With GW (G0W0 from HSE06), we obtain for AlScIn2N4 (Cmmm, #65) a calculated direct band gap of 2.249 eV.

With MACE-MPA-0+D3(BJ) (machine-learned potential), we obtain for Li3H3I2ClBr3 (Cm) (+1% biaxial strain in the (001) plane) a strain energy E_s of 0.450 meV/atom and an average in-plane stress (tensile positive) of 0.286 GPa.

With r2SCAN, we obtain for Cs2Ag2SeTe (P4mm, #99) (at the lattice parameters of Cs2Na2SeTe) an average nearest-neighbour interatomic distance of 3.192 Å and a mean distance d_avg of the 4 nearest atoms from the Ag site of 2.940 Å.

Calculations on NiSi2 (Pnnm, #58) (at the lattice parameters of PtSi2) with r2SCAN+rVV10 yield a density of states N(E) averaged over approximately E_F ± 0.2 eV of 0.378 states/eV per atom.

With r2SCAN, we obtain for Al5N2P2Sb (R3m, #160) (+2.25% uniaxial deformation along [11-20]) (remark: doubtful) a strain energy E_s of 1.419 meV/atom.

With PBEsol, we obtain for Rb2Cd2F4BrCl (I4mm) (at 0.5 GPa) a lowest optical phonon frequency at Γ (imaginary shown as negative) of 56.23 cm-1, a relative permittivity ε_r (electronic contribution, averaged over directions) of 2.641, a long-wavelength index of refraction (isotropic average) of 1.625 and a birefringence (n_e − n_o) of 0.060.

Calculations on Ca3AlO (Pm-3m, #221) with MACE-MPA-0 (machine-learned potential) (remark: without LO-TO splitting) yield a top zone-centre optical mode of 260 cm-1.

Calculations on zinc-blende SiGe (F-43m) (+2.4% uniaxial strain along [001]) with LDA yield a strain energy E_s of 4.286 meV/atom and a σ_uniaxial (tensile > 0) of 2.803 GPa.